DFT results

Q: What does r2SCAN shifted to the HSE06 gap give for Rb₂KF₆ (rubidium potassium fluoride) (Pm)?
A: The refractive index at 589 nm (along a) is 1.35, the refractive index at 589 nm (along b) is 1.35 and the refractive index at 589 nm (perpendicular to the ab plane) is 1.98.

Task: estimate the r2SCAN+U shifted to the HSE06 gap result for CoMn₂Fe₃(PO₄)₆ (P1).
Answer: refractive index at 589 nm (at 46° from c) 1.88, refractive index at 589 nm (at 51° from b) 2.19 and refractive index at 589 nm (at 30° from a) 2.29

Task: estimate the r2SCAN shifted to the HSE06 gap result for La₂OSeF₂ (P6₃/m).
Answer: refractive index at 589 nm (across c) 2.15 and refractive index at 589 nm (along c) 2.25

Q: What does r2SCAN+U+rVV10 shifted to the HSE06 gap give for FeSb(PO₄)₂ (P2₁/m)?
A: The refractive index at 589 nm (at 35° from a) is 1.88, the refractive index at 589 nm (at 45° from c) is 2.01 and the refractive index at 589 nm (along b) is 2.06.

Task: estimate the r2SCAN shifted to the HSE06 gap result for CuMgPdO₄ (copper magnesium palladium oxide) (Imma).
Answer: refractive index at 589 nm (along a) 2.46, refractive index at 589 nm (along b) 2.53 and refractive index at 589 nm (along c) 2.51

Q: What does r2SCAN+rVV10 shifted to the HSE06 gap give for TlNdS₂ (thallium neodymium sulfide) (R3̄m)?
A: The refractive index at 589 nm (across c) is 2.73 and the refractive index at 589 nm (along c) is 2.77.

Q: What does r2SCAN shifted to the HSE06 gap give for Nb₃Cl₇ (niobium chloride) (Cmce)?
A: The refractive index at 589 nm (along a) is 2.08, the refractive index at 589 nm (along b) is 2.00 and the refractive index at 589 nm (along c) is 2.18.

Q: What does r2SCAN+rVV10 shifted to the HSE06 gap give for Ba₃Sr₂As₃ (barium strontium arsenide) (P6₃/mcm)?
A: The refractive index at 589 nm (across c) is 3.74 and the refractive index at 589 nm (along c) is 3.88.

Task: estimate the r2SCAN+U shifted to the HSE06 gap result for ScCr₃O₉ (scandium chromium oxide) (Cc).
Answer: refractive index at 589 nm (at 48° from c) 2.25, refractive index at 589 nm (along b) 2.79 and refractive index at 589 nm (at 12° from a) 2.84

Task: estimate the r2SCAN+rVV10 shifted to the HSE06 gap result for Bi₂SbS₄Cl (C2/m).
Answer: refractive index at 589 nm (along b) 3.85, refractive index at 589 nm (nearly perpendicular to the ab plane) 3.77 and refractive index at 589 nm (at 3° from a) 4.47

Q: What does r2SCAN shifted to the HSE06 gap give for Ba3La2MoO9 (P-3m1)?
A: The refractive index at 589 nm (across c) is 2.15 and the refractive index at 589 nm (along c) is 2.17.

Q: What does r2SCAN+rVV10 shifted to the HSE06 gap give for Sn4GeTe4Se (R3m)?
A: The refractive index at 589 nm (across c) is 5.15 and the refractive index at 589 nm (along c) is 5.87.

Task: estimate the r2SCAN+rVV10 shifted to the HSE06 gap result for α-Zr(HPO₄)₂·H₂O.
Answer: refractive index at 589 nm (perpendicular to the ab plane) 1.63, refractive index at 589 nm (along a) 1.66 and refractive index at 589 nm (along b) 1.66

Q: What does r2SCAN shifted to the HSE06 gap give for Ba₂MoO₅ (barium molybdenum oxide) (P1)?
A: The refractive index at 589 nm (at 44° from b) is 1.91, the refractive index at 589 nm (at 44° from a) is 1.92 and the refractive index at 589 nm (along c) is 1.98.

Task: estimate the r2SCAN+U shifted to the HSE06 gap result for PbFeO4 (P2/c).
Answer: refractive index at 589 nm (at 19° from c) 2.50, refractive index at 589 nm (at 27° from b) 3.66 and refractive index at 589 nm (at 36° from a) 4.03

Q: What does r2SCAN+U+rVV10 shifted to the HSE06 gap give for AgCo₂F₁₂ (silver cobalt fluoride) (P1̄)?
A: The refractive index at 589 nm (nearly perpendicular to the bc plane) is 4.27, the refractive index at 589 nm (at 26° from b) is 2.72 and the refractive index at 589 nm (at 12° from c) is 3.03.

Task: estimate the r2SCAN+U shifted to the HSE06 gap result for PbMnNpO₅ (lead manganese neptunium oxide) (P1̄).
Answer: refractive index at 589 nm (at 53° from b) 2.26, refractive index at 589 nm (at 30° from a) 2.45 and refractive index at 589 nm (at 28° from c) 2.48

Task: estimate the r2SCAN+U+rVV10 shifted to the HSE06 gap result for K₂WBr₄F₂ (C2/m).
Answer: refractive index at 589 nm (nearly perpendicular to the bc plane) 1.77, refractive index at 589 nm (at 11° from c) 1.99 and refractive index at 589 nm (at 8° from b) 2.02

Q: What does r2SCAN+rVV10 shifted to the HSE06 gap give for C₁₅H₁₉NO₃S (P1̄)?
A: The refractive index at 589 nm (at 41° from c) is 1.62, the refractive index at 589 nm (at 43° from a) is 1.80 and the refractive index at 589 nm (at 47° from b) is 1.83.

Q: What does r2SCAN shifted to the HSE06 gap give for SrCrO₄ (strontium chromium oxide) (P2₁/c)?
A: The refractive index at 589 nm (along b) is 2.06, the refractive index at 589 nm (nearly perpendicular to the ab plane) is 2.08 and the refractive index at 589 nm (at 6° from a) is 2.15.
Measurements on it find a refractive index of 2.01.

Q: What does r2SCAN+rVV10 shifted to the HSE06 gap give for Sr₃SbN (P6₃/mmc)?
A: The refractive index at 589 nm (across c) is 3.38 and the refractive index at 589 nm (along c) is 3.32.

Q: What does r2SCAN+U shifted to the HSE06 gap give for SrLa₃NiCoO₈ (Pm)?
A: The refractive index at 589 nm (perpendicular to the ab plane) is 2.18, the refractive index at 589 nm (along b) is 2.70 and the refractive index at 589 nm (along a) is 2.81.

Task: estimate the r2SCAN+U shifted to the HSE06 gap result for SrCaMn₂O₆ (strontium calcium manganese oxide) (Pmc2₁).
Answer: refractive index at 589 nm (along a) 3.00, refractive index at 589 nm (along b) 3.01 and refractive index at 589 nm (along c) 2.98

Task: estimate the r2SCAN+rVV10 shifted to the HSE06 gap result for CsBiSiS₄ (P2₁/c).
Answer: refractive index at 589 nm (nearly perpendicular to the bc plane) 2.48, refractive index at 589 nm (along b) 2.56 and refractive index at 589 nm (at 9° from c) 2.65